Ba2TiRuO6 (Fm-3m, No. 225) by r2SCAN meta-GGA → bulk over shear modulus 1.73, longitudinal sound speed 6.94 km/s, transverse sound speed 3.96 km/s, mean sound speed 4.41 km/s, Debye temperature 561 K, minimum lattice thermal conductivity 1.5 W/(m K)